First-principles data

HSE06 gives gamma′-Ni3Ti a B0 of 212 GPa. PBEsol gives CuScSe2 (space group No. 113) a B0 of 73 GPa. PET-OMAD-S+D3(BJ) (machine-learned potential) predicts that TiSi2C3 (space group P3m1) has a B0 of 197 GPa. PET-OMat-S (machine-learned potential) predicts that TaNbZr2N4 (space group No. 25) has a B0 of 269 GPa. MACE-MPA-0 (machine-learned potential) gives Ga4SiGeS2 (space group No. 82) a B0 of 60 GPa. PBEsol predicts that BiZnS2I (space group No. 12) has a B0 of 43 GPa. PBEsol predicts that W3MoRh2 (space group Fmm2) has a B0 of 298 GPa. PET-OMAD-S (machine-learned potential) predicts that AuIn4Sb5 (space group No. 44) has a B0 of 44 GPa. PBEsol predicts that Sr4SnTe5 (space group R-3m) has a B0 of 37 GPa. r2SCAN gives CaMg2La (space group Fm-3m) a B0 of 31 GPa. SevenNet-l3i5 (machine-learned potential) gives HfBa2O4 (space group No. 55) a B0 of 98 GPa. PBEsol predicts that W2SiP (space group No. 99) has a B0 of 255 GPa. r2SCAN predicts that ZnNa2GeSe4 (space group No. 7) has a B0 of 21 GPa. rev-vdW-DF2 predicts that Rh2BaGeAs (space group No. 107) has a B0 of 74 GPa. GFN1-xTB (tight binding) predicts that Ga3BP4 (space group No. 25) has a B0 of 81 GPa. PET-OMAD-S (machine-learned potential) gives Li3HF2 (space group C2/c) a B0 of 57 GPa. PBEsol predicts that GaMg2KO4 (space group No. 121) has a B0 of 90 GPa. PBEsol gives Ru3Nb2Al (space group No. 123) a B0 of 244 GPa. PET-OMAD-S (machine-learned potential) predicts that AlTiC2 (space group No. 123) has a B0 of 255 GPa. PBEsol gives ordered Cd0.8Mg0.2Se (space group No. 119) a B0 of 51 GPa. HSE06 predicts that SrPd2GeP (space group I4mm) has a B0 of 101 GPa. HSE06 gives ScCu4Au (space group F-43m) a B0 of 125 GPa. PET-MAD-S 1.6 (machine-learned potential) predicts that InLiNa2Br4Cl2 (space group No. 1) has a B0 of 15 GPa. SevenNet-0+D3(BJ) (machine-learned potential) gives GaCuBeTe3 (space group No. 8) a B0 of 56 GPa.